{"formula": "SiF4 on 1 ML H-capped 4H-SiC(0001) (one H atop each top Si)", "case": "adsorbed without dissociation, 1.02/nm²", "xc": "RPBE-D3//r2SCAN+rVV10", "remark": "not checked against measurements", "adsorption energy E_ads (negative = exothermic) [eV]": -0.17}
{"formula": "AlMe2Cl adsorbed on amorphous SiO2 with 2.1 OSiMe3 and 2.1 OH per nm²", "case": "coverage 0.69 per nm², intact", "xc": "r2SCAN+rVV10", "remark": "not checked against measurements; distant slab atoms move, so it may depend on the cell's size; one small patch, and a learned potential made the glass; counts from the monomer, though the vapour can be largely dimers; the surface is metastable, as it has a lower form", "adsorption energy E_ads (negative = exothermic) [eV]": -1.36}
{"formula": "O3 adsorbed on the Cu(111) surface", "xc": "r2SCAN+rVV10//rev-vdW-DF2", "remark": "the same calculation in rev-vdW-DF2 missed its lab check; some starts fell apart, so it may be short-lived", "E_ads (negative if bound) [eV]": -3.00, "formation energy relative to H2O(g) and H2(g) [eV]": 6.26}
{"formula": "Ti(OiPr)4 adsorbed on bare Ir(111)", "case": "adsorbed without dissociation, 0.63/nm²", "xc": "vdW-DF2", "remark": "the same calculation in r2SCAN+rVV10 missed its lab check", "adsorption energy E_ads (negative = exothermic) [eV]": -1.32}
{"formula": "SiCl4/Ti5Si3(0001) with mixed Si/Ti termination", "xc": "RPBE//rev-vdW-DF2", "remark": "the same calculation in rev-vdW-DF2 missed its lab check; its magnetic state may differ from rev-vdW-DF2's; the program warned about an electronic state; some starts fell apart, so it may be short-lived", "E_ads (negative if bound) [eV]": -0.93, "formation energy E_f with respect to gaseous HCl, SiH4 and H2 [eV]": -3.68}
{"formula": "(benzene)(1,3-cyclohexadiene)ruthenium adsorbed on hydroxylated monoclinic HfO2(-111), with 2.3 terminal OH and 2.3 bridging OH per nm²", "case": "adsorbed without dissociation, 0.76/nm²", "xc": "rev-vdW-DF2//r2SCAN+rVV10", "remark": "not checked against measurements", "adsorption energy E_ads (negative = exothermic) [eV]": -0.72}
{"formula": "AlMe3 adsorbed on bare GaN(10-10)", "case": "adsorbed without dissociation, 1.01/nm²", "xc": "RPA@PBEsol//r2SCAN+rVV10", "remark": "not checked against measurements; partly dissociated, with a bond stretched by over 18%; counts from the monomer, though the vapour can be largely dimers; at best metastable, as a reacted form is lower in r2SCAN+rVV10", "adsorption energy E_ads (negative = exothermic) [eV]": -2.10}
{"formula": "PhSH adsorbed on bare β-Mo2N(001)", "case": "adsorbed without dissociation, 0.69/nm²", "xc": "vdW-DF2", "remark": "the same calculation in r2SCAN+rVV10 missed its lab check; the surface is metastable, as it has a lower form; at best metastable, as a reacted form is lower in r2SCAN+rVV10", "adsorption energy E_ads (negative = exothermic) [eV]": -1.27}
{"formula": "MoOI* on O-precovered Mo(110), 6.2 O nm⁻²", "case": "A = 1.12 nm²", "xc": "r2SCAN+rVV10//rev-vdW-DF2", "remark": "the same calculation in rev-vdW-DF2 missed its lab check on clean surfaces; the layer rearranges into a higher form than its reference, and a lower one may exist", "E_ads (negative if bound) [eV]": -5.58, "coverage-induced change in adsorption energy from the clean surface (positive if weaker) [eV]": 1.05}
{"formula": "atomic I adsorbed on Si-terminated C54-TiSi2(111) precovered with 17.6 Ti per nm²", "case": "A = 1.36 nm²", "xc": "RPBE//rev-vdW-DF2", "remark": "the same calculation in rev-vdW-DF2 missed its lab check on clean surfaces; the program warned about an electronic state", "E_ads (negative if bound) [eV]": -3.56, "coverage-induced change in adsorption energy from the clean surface (positive if weaker) [eV]": -1.59}
{"formula": "CO precursor or reactant on an unpassivated β-Si3N4(0001) surface", "case": "adsorbed without dissociation, 0.67/nm²", "xc": "HSE06-D3//r2SCAN+rVV10", "remark": "not checked against measurements; the surface is metastable, as it has a lower form", "adsorption energy E_ads (negative = exothermic) [eV]": -1.98}
{"formula": "2,2,6,6-tetramethyl-3,5-heptanedione (enol) adsorbed on bare Co(0001)", "case": "adsorbed without dissociation, 0.68/nm²", "xc": "r2SCAN+rVV10", "remark": "this method missed its lab check", "adsorption energy E_ads (negative = exothermic) [eV]": -1.60}